Computed values

Crystal	System	Method	Remark	E(0/+) - E_VBM [eV]	Donor ionization energy (0/+) [eV]	E(2-/0) - E_VBM [eV]	E_CBM - E(2-/0) [eV]
Zn2SiO4 phase II	O interstitial	HSE06 hybrid DFT	further charges may be stable	1.22	3.52	3.34	1.40